DFT results

At the r2SCAN level, rhombohedral Mg3AuZn8 (R3m) shows an avg. Bader vol. (Mg) of 6.4 Å3, an avg. Bader vol. (Au) of 25.2 Å3 and an avg. Bader vol. (Zn) of 17.9 Å3.

At the r2SCAN level, hexagonal Ti3Mn3Ge2Si (P-62m) shows a silicon electric field gradient (V_zz) of -1.26 ×10²¹ V/m² and an asymmetry parameter η of the Si EFG tensor of 0.00.

At the r2SCAN level, monoclinic SrCaAg (C2/m) shows a closest Ca–Ag contact distance of 3.17 Å and a closest Sr–Ag contact distance of 3.40 Å.

At the r2SCAN + SOC level, hexagonal CoPd3 (P63/mmc) shows a cobalt orbital moment m_orb for S ∥ c of 0.084 Bohr magnetons, a palladium orbital moment m_orb for S ∥ c of 0.034 Bohr magnetons, a Co orbital moment for magnetization along [120] of 0.084 Bohr magnetons and a Pd orbital moment for magnetization along [120] of 0.030 Bohr magnetons.